Simulation summary

optB86b-vdW run on Ba2V3O9 (P21), Ge incorporated on the O sublattice (Ge_O) (site 7 of 9), substituted fraction x = 1/18 (remark: doubtful: it includes the strain energy of another functional's geometry) finished: substitutional energy = 6.0 eV
SevenNet-0 (machine-learned potential) run on ZrPtS2Se2 (P-3m1), Bi incorporated on the Se sublattice (BiSe), substituted fraction x = 1/8 (remark: doubtful: it includes the strain energy of another functional's geometry) finished: substitutional energy = -0.1 eV
PET-OMat-S (machine-learned potential) run on Mg4Pd2Sn5 (P2/m), Cd incorporated on the Sn sublattice (CdSn) (site 2 of 3), substituted fraction x = 1/15 finished: substitutional energy = 0.1 eV
optB88-vdW run on NbRh (P4/mmm), Sb incorporated on the Rh sublattice (SbRh), substituted fraction x = 1/16 (remark: doubtful: it includes the strain energy of another functional's geometry) finished: substitutional energy = 0.8 eV
LDA run on Pt5Se9Te (P1), Bi substituting for Pt (site 5 of 5), 1 in 10 (remark: doubtful: it includes the strain energy of another functional's geometry) finished: substitutional energy = 1.6 eV
PBEsol run on L12 Pt3Sn (Pm-3m), Ga substituting for Sn, 1 in 8 finished: substitutional energy = -0.3 eV
r2SCAN+SOC run on TaWGe (P31m), vanadium incorporated on the Ta sublattice, substituted fraction x = 1/9 (remark: doubtful: it includes the strain energy of another functional's geometry) finished: substitutional energy = 0.6 eV
r2SCAN run on TiNb2Ga2 (P4/mbm), Ta incorporated on the Ti sublattice (TaTi), substituted fraction x = 1/6 finished: substitutional energy = -0.1 eV
r2SCAN run on AgZn2InTe4 (I-42m), Cd substituting for In, 1 in 4 finished: substitutional energy = 0.5 eV
PET-OMat-S (machine-learned potential) run on GeSiCSn (Pmc21), Bi incorporated on the Sn sublattice (BiSn), substituted fraction x = 1/8 finished: substitutional energy = 1.1 eV
PBEsol run on Ca2Pd4Ge3Si (C222), La incorporated on the Ca sublattice (LaCa), substituted fraction x = 1/6 finished: substitutional energy = -0.8 eV
PET-OMat-S (machine-learned potential) run on delafossite YCuO2 (R-3m), In substituting for Cu, 1 in 13 finished: substitutional energy = 0.5 eV
r2SCAN run on Ca2Ga2O5 (Ima2), S substituting for O (6-fold site), 1 in 20 finished: substitutional energy = 4.1 eV
PBEsol run on Pd2B (Pnnm), Cd incorporated on the Pd sublattice (CdPd), substituted fraction x = 1/16 finished: substitutional energy = 1.3 eV
LDA run on MoAl4 (Cm), Bi incorporated on the Mo sublattice (BiMo) (11-fold site), substituted fraction x = 1/6 (remark: doubtful: it includes the strain energy of another functional's geometry) finished: substitutional energy = 3.6 eV
HSE06 run on PbO2 (Pnma), Co substituting for Pb, 1 in 8 finished: substitutional energy = 0.4 eV
HSE06 run on V2Pt3 (I4/mmm), Pd incorporated on the Pt sublattice (Pd_Pt) (next to 8 Pt and 4 V), substituted fraction x = 1/15 finished: substitutional energy = 0.4 eV
r2SCAN+SOC run on hexagonal magnesium diboride, Ru incorporated on the Mg sublattice (RuMg), substituted fraction x = 1/18 finished: substitutional energy = -0.6 eV
PBEsol run on Sr3Cu4As4 (P-3m1), Ba substituting for Sr (site 2 of 2), 1 in 9 finished: substitutional energy = 0.2 eV
HSE06 run on Li2BaCaP2 (P-3m1), Sr incorporated on the Ba sublattice (SrBa), substituted fraction x = 1/4 finished: substitutional energy = 0.0 eV
PET-OMat-S+D3(BJ) (machine-learned potential) run on HfZrSn2Se8 (P-3m1), I incorporated on the Se sublattice (ISe) (site 2 of 4), substituted fraction x = 1/24 finished: substitutional energy = -0.2 eV
PBEsol run on orthorhombic ditungsten carbide, P incorporated on the C sublattice (PC), substituted fraction x = 1/8 finished: substitutional energy = 2.4 eV
OFR2 run on thortveitite-type yttrium disilicate, Mo incorporated on the Si sublattice (MoSi), substituted fraction x = 1/6 (remark: doubtful: it includes the strain energy of another functional's geometry) finished: substitutional energy = 4.3 eV
HSE06 run on VMo3Ge5Si3 (Pm), Sn substituting for Ge (site 1 of 5), 1 in 10 finished: substitutional energy = 0.8 eV